| Compound | Symmetry | System | Functional | CBM effective mass [m₀] |
|---|---|---|---|---|
| Ba2PbWO6 | I4/m | on the lattice of Ba2CaWO6 | RPBE | 0.62 |
| ordered Cd₀.₅Zn₀.₅S₀.₅Se₀.₅ | P3m1 | +0.75% biaxial strain in the (0001) plane | PBEsol+D3(BJ) | 0.10 |
| rock-salt lithium chloride | - | +2% biaxial strain in the (001) plane | r²SCAN | 0.47 |
| Ba₂Br₂O | Cmmm | - | GGA-PBE | 0.63 |